Simulation summary

| Formula | Symmetry | System | Method | Result |
|---|---|---|---|---|
| tetragonal Al2PAs | I-42d, No. 122 | - | WC | reciprocal of the direction-averaged inverse hole effective mass 0.288 m0 |
| tetragonal TiMoN | P4/nmm, No. 129 | neutral vacant Ti site (Va_Ti), 24 atoms per supercell | r2SCAN | mean radial displacement of the defect's first coordination shell (positive outward) 0.066 Å; max. displacement of host atoms 0.122 Å |
| tetragonal CuAl7 | P4/mmm, No. 123 | Li atom occupying a Cu lattice site (Li_Cu), 1 out of 4 | r2SCAN+rVV10 | energy of substitution 0.00 eV |
| triclinic Ir2RhSn4 | P1, No. 1 | - | SevenNet-0 (machine-learned potential) | volume per atom 20.5 Å^3/atom |